Calculated properties

HSE06 predicts that (Mg, Sn)-codoped w-AlN with Mg on 4.17% and Sn on 4.17% of cation sites (fully relaxed, single Al44Mg2Sn2N48 SQS, single domain) (remark: not checked against measurements) has a C11 of 388 GPa, a C12 of 137 GPa, a C13 of 108 GPa, a C33 of 362 GPa and a C44 of 116 GPa. a collision-limit estimate on ωB97M-V//PBE0-D3(BJ) predicts that the gas-phase reaction [La(tBu)3]2 → 2 La(tBu)3 (remark: not checked against measurements) has an upper-limit estimate of log10(k∞ / s⁻¹) at T = 200 °C of 1.7, an upper-limit estimate of log10(k∞ / s⁻¹) at T = 300 °C of 5.3 and an upper-limit estimate of log10(k∞ / s⁻¹) at T = 400 °C of 7.8. LAK on r2SCAN geometries predicts that heavily antimony-doped SnO2 (P42/mnm) with 2.08% tin-site substitution (5.7×10²⁰ cm⁻³) (periodic charge-neutral doping, pristine r2SCAN lattice constants, SOC not included) (remark: not checked against measurements) has a Fermi level relative to the conduction band minimum of the undoped host at the same electron concentration with a jellium background of 0.862 eV. ωB97M-V//ωB97X-D3(BJ) gives gaseous SnMe3(NC4H8) (name: trimethyl(pyrrolidino)tin) (remark: the ion is at best metastable) a contribution from outside the free atoms' occupied shells to the extra electron's orbital in the optimised anion of 8 % and a r.m.s. radius of the attached electron's orbital in the geometry-optimised anion of 2.4 Å. rev-vdW-DF2 predicts that an ordered monolayer of the alkene C10H20 (Si-H* + R-CH=CH2 → Si-CH2CH2R*, R = octyl) on H–Si(111) (one H on each surface Si) (3.91 molecules/nm², 2 per cell) (remark: not checked against measurements) has an energy of reaction per attached molecule starting from the unfunctionalised substrate and the gas (negative if downhill) of -2.02 eV and a grafting energy per unit area from the vapour onto the ungrafted surface (negative = favourable) of -7.9 eV/nm². rev-vdW-DF2 gives Ta(NH)I2* isomerization to Ta(HI)NI* on ε-TaN(10-11) (N termination) (remark: this method puts whole depositions too far uphill) a ΔEr (each adsorbed species calculated separately) of 1.98 eV. ωB97M-V/C-PCM//B3LYP-D4 predicts that the Si-Ge bond-breaking step in wet etching of SiGe (modeled by the SiH(OH)2-GeH3 cluster) by liquid water (extra explicit H2O: 3, medium: pure water, mechanism: associative) (remark: this method missed its lab check) has a reactant-complex free energy at 25 °C, referenced to the free reactants of 10.5 kJ/mol, a free energy of intermediate 1 (adduct) at 25 °C with respect to the separated reactants of 55.1 kJ/mol, a free energy of the second transition state (Si–Ge bond breaking) relative to the isolated reactants at 25 °C of 79.4 kJ/mol, a second-intermediate free energy referenced to the free reactants (bond broken, entering group bonded to the centre, 25 °C) of 75.1 kJ/mol, a ΔG(isolated reactants → IM3) at 25 °C (bond broken and new group on the center in IM3) of 59.0 kJ/mol and a G(product complex) − G(separated reactants) at 25 °C of -86.6 kJ/mol. rev-vdW-DF2 predicts that substitutional point defect Ge_B in an unsupported h-BN monolayer (remark: such values missed their lab check) has an ε(+/0) − Ev of 0.08 eV, a Fermi-level position of the +1/0 charge-state transition, with the vacuum level as zero of -5.89 eV, an ε(0/-) − Ev of 2.33 eV and a Fermi-level position of the 0/-1 charge-state transition, with the vacuum level as zero of -3.64 eV. HSE06 ΔSCF on r2SCAN+rVV10 geometries gives an O atom (in Cl3HfMgO; bonded to Hf and Mg) of the adsorbed product of the step Mg-O-H* + HfCl4 → Mg-O-HfCl3* + HCl (earlier: MgCp2 binds at O-H and loses Cp as CpH, then H2O replaces the grafted group's Cp with OH, releasing CpH) on α-cristobalite SiO2(101) with 4.9 single silanols per nm² (coverage 0.61 per nm²) (remark: not checked against measurements; the product may have lower forms) an EB(O 1s) − EB(O 1s of O bonded to 2 H in gas-phase H2O) of -3.99 eV. CCSD(T)//ωB97X-D3(BJ) gives I⁺ fragment ion production via e⁻ + AsHI → AsH + I⁺ + 2e⁻ in the gas phase (remark: not checked against measurements) a 0 K thermochemical threshold energy of 12.20 eV. r2SCAN+rVV10 predicts that the reaction [C2H3O2]* + HfCp(NMe2)3 → NMe2* + [C2H3O2]Hf(C5H5)(NMe2)2 (HfCp(NMe2)3 = (cyclopentadienyl)tris(dimethylamido)hafnium) at a full inhibitor layer of acetic acid (bound by AcOH + NH2* → C2H3O2* + NH3; 4.3 per nm²) on amorphous Si3N4 film surface with NH2 and NH site densities of 4.3 and 4.3 nm⁻², respectively (slab cell with a surface area of 1.16 nm²) (remark: not checked against measurements; a higher saddle may lie on the way; its edge-sharing tetrahedra may be unusually reactive; one patch of a glass that a learned potential made; the slab has a lower form) has an ETS relative to the separated reactants of 2.44 eV and a barrier height measured from the adsorbed state of 3.32 eV. r2SCAN-D4//PBE0-D3(BJ) gives the gas-phase reaction TaCl4(NHEt) → TaCl4(NH2) + C2H4 (remark: not checked against measurements) a ΔH‡ (298 K), one step of 268.5 kJ/mol. rev-vdW-DF2 gives a single N-for-Ta substitution 4.0 Å under the terminating Al plane of Al3Ta(110) (N moves off-site on relaxation) a vertical position of N above the clean surface's outermost atoms of -3.98 Å, an off-site displacement of N of 1.63 Å, a distance from the nitrogen atom to its nearest aluminum neighbor of 1.95 Å, a Bader charge on N of -2.50 e and a largest host-lattice atomic displacement u_max of 0.12 Å. HSE06 predicts that a sulfur-on-oxygen substitution (S(O)) in IGZO (P2/m, monoclinic) (Ga and Zn ordered in rows, charge +3, spin 1/2, on the O site with 3 In and 1 Zn at a mean 2.12 Å, about C1 symmetry, nucleus: Zn with 3 O at 1.85 to 1.99 Å and 1 S at 2.37 Å, 2.37 Å from the atom with the most spin) (remark: this charge is never the stable one; the isotropic part lacks core polarization) has a principal component of A(⁶⁷Zn) with the smallest absolute value of 3.14 MHz, an intermediate-magnitude principal value of the ⁶⁷Zn hyperfine tensor of -4.41 MHz and a ⁶⁷Zn A-tensor principal value (largest by magnitude) of -7.86 MHz. r2SCAN on r2SCAN+rVV10 geometries gives a Si atom (in C4H13N2Si; bonded to H and 2 N, and to N of the surface) of reacted SiH(NMe2)3 (split into C4H13N2Si (on Al and N) and C2H6N (on Al)) on clean AlN(10-10) surface (1.08 nm⁻² coverage) (remark: other products may be lower) a ground-state partial charge on Si from Bader analysis of 2.91 e, a Q_Bader of Si (final state, incl. core-hole charge) of 2.54 e and an extra electrons in the adsorbate's Bader volumes with the core hole relative to the ground state (overestimate of charge transfer) of 0.39. optB88-vdW//r2SCAN+rVV10 predicts that the reaction Mo(MeCp)(CO)2(NO) → O* + C8H7MoNO2* (Mo(MeCp)(CO)2(NO) = dicarbonyl(methylcyclopentadienyl)(nitrosyl)molybdenum) at a full inhibitor layer of (dimethylamino)trimethylsilane (bound by SiMe3(NMe2) → SiC5H14N* + ½ H2; 2.0 per nm²) on bare (110) face of molybdenum (slab cell with a surface area of 1.54 nm²) (remark: not checked against measurements; the inhibitors move aside, over an unknown barrier; the top may be a constrained point on the way into the layer) has an ETS relative to the separated reactants of -0.30 eV and an inhibitor-induced shift in transition-state energy (inhibited minus uninhibited surface, each at its best site) of 5.68 eV. rev-vdW-DF2 gives one Li atom on free-standing pristine monolayer 1H-NbS2 (where it lands, in a periodic sheet of 48 atoms) a work function of the atom-bearing side of 5.56 eV. optB88-vdW//rev-vdW-DF2 gives the surface reaction TaF(ads) → Ta(ads) + F(ads) on Si-terminated TaSi2(10-12) (remark: this method puts whole depositions too far uphill) a ΔEr (each adsorbed species calculated separately) of 1.31 eV. PBEsol gives polar orthorhombic (Pca21) ZrO2 with Lu on 6.25% of the cation sites and compensating vacancies on 1.56% of the O sites (stress-free, one quasi-random Zr30Lu2O63 cell, uniform polarization reversal through the tetragonal structure) (remark: the same calculation in r2SCAN+rVV10 missed its lab check; real films switch at far lower fields) a forward-switching intrinsic Ec, from the steepest gradient of the energy–polarization path of 7.9 MV/cm and a backward-switching intrinsic Ec, from the steepest gradient of the energy–polarization path of 6.9 MV/cm. r²SCAN predicts that Pd3Bi2Se2 (C2/m) (r2SCAN structure, axes c < b < a) has a Fermi velocity averaged over the Fermi surface of 6.47 ×10⁵ m/s. rev-vdW-DF2 gives the reaction CH3C(CH2)N* → CH3C(CH)N* + H* on Al/Ni-terminated NiAl(110) (remark: not checked against measurements) a ΔEr (each adsorbed species calculated separately) of 0.14 eV. TASK predicts that interstitial H atom in the vicinity of the a-Al2O3/a-InGaZnO4 interface (amorphous Al2O3 layer, 0.1 Å away from interface 2, bonded to 1 oxygen when the charge is +1 and to 1 gallium when it is -1) (remark: one site in one model; a metastable level in HSE06; the H stays a proton, with its electrons on the stack's own atoms; the same calculation in HSE06 missed its lab check) has a (0/-1) charge transition level above the VBM of amorphous InGaZnO4 of 1.85 eV. HSE06 on r2SCAN+rVV10 geometries predicts that Mg on the Zn site at the 180° domain boundary on the (21-30) plane in wurtzite ZnO (IDB* wall with one kink per 2.5 unit cells, moving by kink propagation, q = 0, wall area per defect 89 Å²) (remark: not checked against measurements) has a barrier to the wall stepping through the defect in the more favorable direction of 0.494 eV, a migration barrier for the domain-wall step through the defect, harder direction of 0.495 eV, an overall energy barrier for the domain wall to pass the defect, easier direction of 0.500 eV, an Ea for domain-wall motion past the defect (overall, hard direction) of 0.502 eV and a clean-wall barrier for an equal wall area of 0.486 eV. rev-vdW-DF2 predicts that substitutional defect Pd_Pt in an unsupported 1T-PtSe2 sheet one monolayer thick has a favoured charge state q for EF in the middle of the gap of 0.00 e. TASK gives an O vacancy with added N near the interface of orthorhombic Hf0.5Zr0.5O2(100) on amorphous SiO2 (0.7 Å into the orthorhombic Hf0.5Zr0.5O2 from interface 1) (remark: one site in one model; includes a wider rearrangement of the stack; the same calculation in HSE06 missed its lab check) a CTL (+3/+1) relative to the o-Hf0.5Zr0.5O2 VBM of 1.74 eV and a CTL (+1/-1) relative to the o-Hf0.5Zr0.5O2 VBM of 1.93 eV. r2SCAN+rVV10//rev-vdW-DF2 predicts that the dissociation AlH(Me-amd)* → AlH* + Me-amd* on the Al/Rh-terminated RhAl(110) surface (Me-amd: N,N'-dimethylacetamidinate) (remark: the same calculation in rev-vdW-DF2 missed its lab check; a much lower path may exist; DFT didn't follow the whole path) has an activation energy from the adsorbed reactant of 2.25 eV. r²SCAN gives As-doped wurtzite Al0.75Sc0.25N (2.08% anion substitution) (relaxed lattice parameters and positions (zero stress), one Al36Sc12N47As SQS, no configurational averaging) a vL along c at constant D of 9.30 km s⁻¹. RPBE//r2SCAN+rVV10 gives the reaction S(g) → S(surface) on S-adsorbed Ir(111) (θ = 11.8 S/nm², initially adsorbate-free surface) (A = 0.76 nm² per surface cell) (remark: r2SCAN+rVV10 missed its lab check; a rebuilt layer, which a real surface needn't reach) an average reaction energy from zero to this coverage of -3.56 eV. HSE06 band edges on the r2SCAN+rVV10 line-up predicts that a shorted BaTiO3-based FeCAP (P4mm phase, (001) orientation) with Pt(001) electrodes (17 cation planes thick, ending in BaO, fcc Pt strained to fit the film, abrupt single-domain model) (remark: this method missed its lab check) has a conduction-band offset from the electrode Fermi level (P away from the interface) of 0.99 eV, an EC − EF at the interface that the polarisation points towards of 1.45 eV, a φBp at the interface where P points from the electrode into the film of 2.35 eV and a p-type SBH (polarization into the interface) of 1.89 eV. HSE06 on r2SCAN geometries gives an O atom (bonded to 2 In and 1 Ga at 1.85 to 2.14 Å) in amorphous In-Ga-Zn oxide (In:Ga:Zn = 4:2:3) (defect-free, quenched sample 5) (remark: such values missed their lab check; a learned potential made the glass) a ¹⁷O C_Q of 5.05 MHz. ωB97M-V/SMD//B3LYP-D4 gives aqueous-phase Ge–O bond scission by Cl⁻ in the Ge(OH)3-OSiH3 model cluster for the oxide of SiGe (extra explicit waters: 3, etchant: 1 M, mechanism: associative) (remark: this method missed its lab check) an electronic part (gas phase) of the Gibbs activation barrier at 25 °C of -69.3 kJ/mol, a continuum solvation contribution to the Gibbs energy of activation at 25 °C of 87.0 kJ/mol, a zero-point vibrational energy (ZPVE) contribution to the Gibbs energy of activation at 25 °C of 5.8 kJ/mol, a ΔH‡_thermal (25 °C, excl. ZPE) of -1.6 kJ/mol and an entropy term (-TΔS) of the free energy barrier at 25 °C of 58.2 kJ/mol. PBEsol + Boltzmann transport with a constant relaxation time gives Y5Si3H (P63/mcm, hexagonal) (r2SCAN lattice parameters and atomic positions) (remark: the same calculation in r2SCAN missed its lab check on Hall coefficients for a constant mean free path; a lower, magnetic state may exist; the mean Hall coefficient's sign depends on the scattering that is assumed; so anisotropic that a polycrystal's value can lie far from the mean) an initial slope dρ_H/dB of the ordinary Hall resistivity for B ∥ a at 295 K (negative if electron-like) of -11.6 ×10⁻¹⁰ m³/C, an ordinary part of the weak-field Hall coefficient at 295 K for H//c (RH < 0 if electron-like) of 22.8 ×10⁻¹⁰ m³/C and a 295 K ordinary Hall coeff. (low field, avg. over directions, − for electrons, + for holes) of -0.153 ×10⁻¹⁰ m³/C.